Calculated properties

## Si DB (SiO2≡Si•) near the SiO2/strained Si0.75Ge0.25(110) interface (Si0.75Ge0.25 lattice-matched to Si), 1.4 Å into the amorphous SiO2 from interface 1, total charge 0, reaction: Si-H + HF → Si-F + H2
RPBE results
remark: one path at one site in one model; the products have a lower arrangement; not checked against measurements
energy of the final state relative to the neutral passivated site alone and HF in the gas: -0.25 eV